Computed values

RuPtPdNi (space group Pmmm) / PET-OMat-S (machine-learned potential) / energy of formation 0.14 eV/atom